DFT results

DFT-HSE06 run on kotulskite (palladium monotelluride), iodine replacing tellurium (I_Te), 1 in 16 finished: density of states N(E) averaged over approximately EF ± 0.4 eV = 0.419 states/eV per atom
DFT-r2SCAN run on ZnAg2SiO4 [Pc, #7], gold replacing zinc (Au_Zn), 1 in 4 finished: calculated E_LUMO − E_HOMO = 0.147 eV
DFT-r2SCAN run on AlPt2ScCa [I-4m2, #119], (100) surface plane, 12.5 Å film finished: density of states N(E) averaged over approximately EF ± 0.2 eV = 0.533 states/eV per atom
PET-MAD-S 1.6 (machine-learned potential) run on zincblende mercury telluride, chlorine replacing tellurium (Cl_Te), 1 in 16 finished: substitution energy = -0.64 eV
DFT-HSE06 run on Be2MgTe3 [Cc, #9], (010) surface plane, 12.6 Å film finished: calculated lowest direct band-gap energy E_dir = 2.944 eV
DFT-PBEsol run on SnRh2RuSc4 [R-3m, #166], neutral scandium monovacancy (V_Sc) (11-fold site), 32-atom cell finished: density of states N(E) averaged over approximately EF ± 0.4 eV = 0.551 states/eV per atom
MACE-MPA-0 (machine-learned potential) run on GaCrTaC [P-6m2, #187], neutral interstitial hydrogen atom (H_i), 32-atom cell, from the pure elements finished: formation energy E_f = 0.04 eV
DFT-PBEsol run on ordered Sn0.5Si0.5O2 [C222_1, #20] finished: mean high-frequency relative permittivity = 2.819, zero-frequency electronic refractive index (directional average) = 1.679
DFT-PBEsol run on Ta12SbAs17P6 [Cm] finished: density of states N(E) averaged over approximately EF ± 0.4 eV = 0.150 states/eV per atom
DFT-PBEsol run on Pd4Si [P4/nbm, #125] finished: enthalpy of formation = -0.47 eV per atom
DFT-HSE06 run on NbTi3Zr2N6 [Pmm2, #25], neutral nitrogen monovacancy (V_N) (site 2 of 6), 48-atom cell finished: density of states N(E) averaged over approximately EF ± 0.4 eV = 0.326 states/eV per atom
DFT-HSE06 run on ZrTl2Br6, slab cut parallel to the (001) plane, about 12 Å thick (on the ordered crystal's own axes), with Cl for the outermost Br finished: ionization potential (IP) = 7.23 eV
PBEsol+SOC run on Np3YSb4 [Pm-3m, #221] finished: density of states N(E) averaged over approximately EF ± 0.4 eV = 2.189 states/eV per atom, largest single-site spin moment (m_max) = 3.343 μ_B, largest single-atom μ_orb (magnitude) = 4.028 μ_B, formation energy referenced to the Fm-3m phases of NpSb and YSb = 1.920 meV atom⁻¹
PBEsol+D3 run on In2BP3 [I-4m2, #119], (100) surface plane, 7.5 Å film finished: workfunction = 4.52 eV
DFT-HSE06 run on ReZrS4, bismuth replacing rhenium (Bi_Re) in a sheet, 1 in 6 finished: CBM depth below vacuum = 5.86 eV
DFT-HSE06 run on Al2CdTe4 [P-42m, #111] finished: calculated largest energy gap near the Fermi level = 2.229 eV, calculated E_LUMO − E_HOMO = 2.229 eV